Computed values

MoCr3ZrHf (R3m); DFT-PBEsol; ΔHf: -0.1 eV/atom
Co8Pd (I4/mmm), (001)-plane biaxial strain: +1%; DFT-PBEsol; V/N: 11 Å³ per atom
WTa2O8 (Cm), under biaxial strain of +2.25% in the (001) plane, other dimensions fixed; DFT-PBEsol; minimum optical phonon frequency ω_min at the Γ point (imaginary modes negative): -278.3 cm-1
Ta2La4Na2S11O (P1); DFT-PBEsol; theoretical bandgap energy: 1.3 eV
Au3Cu (Pm-3m), -4.5% uniaxial strain along [111], other dimensions held; DFT-PBEsol; strain energy per atom: 24.74 meV per atom; stress along the uniaxial loading direction (positive for tension): -13.12 GPa
GaAgMgSe2S (P1); DFT-r2SCAN; electron effective mass m*: 0.17 mₑ
VZr3O (Pm-3m); DFT-HSE06 (remark: without LO-TO splitting); highest phonon wavenumber at q = 0 (without LO–TO splitting): 533 cm-1
WZnCa2O6 (I4/m); DFT-r2SCAN; harmonic average of the effective mass of holes over crystal directions: 0.739 mₑ
PbSbO2I (Cmcm); vdW-DF3-opt1 (remark: doubtful); harmonic average of the effective mass of holes over crystal directions: 0.928 mₑ
SnNiCu2O4 (P2/m); PBEsol+U; theoretical bandgap energy: 0.8 eV
AuPtAl2Ba (I4mm); DFT-r2SCAN; c-axis resistivity–mean free path product: 33.48 10⁻¹⁶ Ω m²
ordered Ga0.4Al0.6As0.8Sb0.2 (R3m); PET-OMat-S (machine-learned potential); ΔHf: -0.3 eV/atom